Calculations on trigonal AlBNP (11-20) in P3m1 (7.9 Å thick) with DFT (r2SCAN) yield a conduction band minimum below the vacuum level of 3.25 eV.

Calculations on ScAlN2 in P4/mmm with DFT-PBEsol yield a formation enthalpy of -1.54 eV atom⁻¹.

Calculations on a nanosheet of NiPS3 with DFT (LDA) (remark: doubtful) yield a cell length a of 5.666 angstrom and a distance between the outermost atomic planes of 2.867 angstrom.

With PET-OMat-S (machine-learned potential), we obtain for tetragonal Ta2NbC2Si in I4mm a C44 of 52.18 GPa, a ν (Hill average) of 0.312, a longitudinal wave speed cL in a polycrystal of 5.575 km/s, a polycrystalline transverse sound velocity of 2.916 km/s and an elastic Debye temperature θD of 401.3 K.

Calculations on Si5GeN8 in I-4 with revTPSS (remark: doubtful) yield a hole effective mass (harmonic mean over directions) of 1.360 m0.

Calculations on monoclinic Al in C2/m with vdW-DF-C09 yield a density of states N(E) averaged over approximately EF ± 0.4 eV of 0.406 states/eV per atom.

With DFT-PBE, we obtain for orthorhombic ordered Hf0.5Ti0.5Si (010) in Pmc21 (5.1 Å thick) a density of states N(E) averaged over approximately EF ± 0.2 eV of 1.081 states/eV per atom.

Calculations on orthorhombic Co2CSe (100) in Pmn21 (7.0 Å thick) with AM05 yield a density of states N(E) averaged over approximately EF ± 0.2 eV of 0.606 states/eV per atom.

Calculations on orthorhombic ordered W0.5Mo0.5Te2 in Pmn21 with r²SCAN+D3(BJ) yield a formation enthalpy of -0.20 eV atom⁻¹.

Calculations on a neutral nitrogen vacancy in willemite-II Si3N4 (in the silicon-rich limit, using a cell of 28 atoms) with LAK (remark: doubtful: it includes the strain energy of another functional's geometry) yield a defect formation enthalpy ΔHf of 4.12 eV.

Calculations on the (010) surface of Ga5As4Sb in Cm (8.1 Å film) with HSE06@PBE yield a computed direct band gap of 1.756 eV.

With HSEsol, we obtain for monoclinic Ag3In2BiO6 (010) in C2/m (15.3 Å thick) a computed direct band gap of 2.656 eV.